DFT results

Task: estimate the revTPSS result for WVSi [I4mm, tetragonal].
Answer: mean density of states in a window of roughly ±0.2 eV centred on EF 0.802 states/eV per atom and ⟨vF⟩ 3.710 10⁵ m/s

Task: estimate the PBEsol+SOC result for W2Pt [Fm-3m] (on the lattice of W2Ni).
Answer: mean density of states in a window of roughly ±0.2 eV centred on EF 0.949 states/eV per atom and ⟨vF⟩ 5.082 10⁵ m/s

Q: What does rSCAN give for YZn3 [Fm-3m] (at 3 GPa)?
A: The mean density of states in a window of roughly ±0.2 eV centred on EF is 0.249 states/eV per atom and the ⟨vF⟩ is 9.833 10⁵ m/s.

Task: estimate the DFT-PBEsol result for B2 AuZn.
Answer: mean density of states in a window of roughly ±0.2 eV centred on EF 0.237 states/eV per atom and ⟨vF⟩ 14.55 10⁵ m/s

Task: estimate the DFT (LDA) result for TiCo2Ni [P4/mmm, tetragonal].
Answer: mean density of states in a window of roughly ±0.2 eV centred on EF 1.138 states/eV per atom, ⟨vF⟩ 2.194 10⁵ m/s, spin polarization around the Fermi energy -23.85 % and highest spin moment of any atom 0.687 μB

Q: What does DFT-PBE give for auricupride (AuCu3) (+1.6% biaxial strain in the (001) plane, other dimensions held)?
A: The mean density of states in a window of roughly ±0.2 eV centred on EF is 0.303 states/eV per atom, the E_strained − E_unstrained is 5.820 meV atom⁻¹ and the average in-plane stress (tensile positive) is 4.226 GPa.

Task: estimate the DFT-r2SCAN result for Ti2CN [Pmm2, orthorhombic] (-0.8% uniaxial strain along [010]).
Answer: mean density of states in a window of roughly ±0.2 eV centred on EF 0.639 states/eV per atom, ⟨vF⟩ 2.542 10⁵ m/s, E_strained − E_unstrained 0.821 meV atom⁻¹ and uniaxial stress (tension positive) -3.439 GPa

Q: What does DFT-PBEsol give for SnNiPF [P4/mmm] (at 12 GPa)?
A: The mean density of states in a window of roughly ±0.2 eV centred on EF is 0.849 states/eV per atom, the ⟨vF⟩ is 2.680 10⁵ m/s, the spin polarization around the Fermi energy is -74.72 % and the highest spin moment of any atom is 0.596 μB.

Task: estimate the DFT-PBEsol result for V4N [Pm-3m].
Answer: mean density of states in a window of roughly ±0.2 eV centred on EF 1.243 states/eV per atom

Q: What does DFT (LDA) give for rhombohedral Bi [R-3m] (+3% shear strain between [1-100] and [0001]) (remark: doubtful: the k-mesh, or the interpolation on it, may be too coarse)?
A: The mean density of states in a window of roughly ±0.2 eV centred on EF is 0.066 states/eV per atom.

Task: estimate the DFT-PBEsol result for TiNbSi2 [Pmmm] (-1.5% uniaxial strain along [010]).
Answer: mean density of states in a window of roughly ±0.2 eV centred on EF 0.580 states/eV per atom and ⟨vF⟩ 4.624 10⁵ m/s

Q: What does DFT-PBE give for Pd3IrPt2Ge3 [Pm, monoclinic] (+3% biaxial strain in the (010) plane, other dimensions held)?
A: The mean density of states in a window of roughly ±0.2 eV centred on EF is 0.335 states/eV per atom.

Q: What does DFT-PBEsol give for L10 MnPd [P4/mmm] (remark: not the ground state)?
A: The mean density of states in a window of roughly ±0.2 eV centred on EF is 0.448 states/eV per atom, the ⟨vF⟩ is 5.527 10⁵ m/s, the spin polarization around the Fermi energy is -35.69 % and the highest spin moment of any atom is 3.766 μB.
When MnPd (CuAuI type, P4/mmm) is measured, the ordered moment is 4.4 μB (for Mn, 298 K, neutron diffraction).

Q: What does DFT (LDA) give for Ti4MoN5 [C2/m, monoclinic] (-3% biaxial strain in the (001) plane)?
A: The mean density of states in a window of roughly ±0.2 eV centred on EF is 0.359 states/eV per atom.

Task: estimate the DFT (LDA) result for CaAgGaSb2 [P3m1, trigonal] (+2% biaxial strain in the (0001) plane).
Answer: mean density of states in a window of roughly ±0.2 eV centred on EF 0.300 states/eV per atom

Task: estimate the DFT (LDA) result for NbC (niobium(IV) carbide) [F-43m, cubic].
Answer: mean density of states in a window of roughly ±0.2 eV centred on EF 0.508 states/eV per atom and ⟨vF⟩ 5.281 10⁵ m/s